Calculations on a surface O atom (bonded to 2 Hf, and to Nb of the adsorbate; 0.2 Å above the adsorbate-free surface's top heavy atom) beside reacted NbCl5 (split into Cl4Nb (on Hf and O) and Cl (on Hf)) on HfO₂(1̄11) (monoclinic, clean surface) (0.76 nm⁻² coverage) with PBEsol ΔSCF on r2SCAN+rVV10 geometries (remark: its lab check passed, but had no case like this; other products may be lower) yield an O 1s binding energy (referenced to the vacuum level of the adsorbate-free surface, calibrated to one measured line) of 536.23 eV and an oxygen 1s core-electron binding energy shift (ΔCEBE) from the same level in the substrate of 0.58 eV.